First-principles data

Within r2SCAN meta-GGA, an O atom (bonded to 1 In and 2 Ga; 3.86 Å from the defect) at interstitial H (charge -1; as H on metal; nearest metals Ga at 1.5 Å, Ga at 2.7 Å, Ga at 2.9 Å, In at 3.2 Å and Ga at 3.3 Å) in amorphous In-Ga-O with In:Ga = 1:5 (remark: not checked against measurements; a learned potential made the glass; usually not the lowest form at this charge; includes a lasting rearrangement of the glass; without the cell's charged background, about 0.2 eV higher per unit of positive charge; with the core hole its sign may differ) is found to have an initial-state O 1s core-level shift (CLS) from the mean O binding energy in the defect-free film of 0.07 eV and an O 1s BE shift (initial state only, same atom, defective minus pristine) of 0.20 eV.
Within r2SCAN+rVV10, oxygen-substituted layered hexagonal Al0.75Sc0.25N, held flat, with O on 6.25% of anion sites and charge-compensating vacancies on 2.08% of cation sites (epitaxially strained to the (0001) plane of the wurtzite phase at -3% biaxial strain, single Al35Sc12N45O3 SQS) is found to have an effective number of nearest neighbors of Al of 3.1, a mean bond length around Al of 1.772 Å, an effective number of nearest neighbors of Sc of 4.0, a mean bond length around Sc of 1.986 Å, an effective number of nearest neighbors of N of 3.1 and a mean bond length around N of 1.808 Å.
Within r2SCAN meta-GGA, C trapped at a vacancy in Hf (space group P63/mmc) (C next to 6 Hf) is found to have a minimum C-Hf distance of 2.23 Å, an offset of the carbon atom from the closest occupied hafnium site (perfect-crystal position) of 2.20 Å and an off-centre distance of C from the nearest Hf vacancy site of 5.2 Å.
Within RPBE//rev-vdW-DF2, the reaction MoOF4* → MoOF3* + F* on Mo(110) precovered with 7.1 CH3 per nm² (1.12 nm² cell) (remark: the layer rearranges into a higher form than its reference, and a lower one may exist; the barrier may be too high, as the path starts above the reactants' lowest state; the reactant is unbound in this method, so this means little) is found to have an activation energy from the adsorbed reactant of 0.43 eV.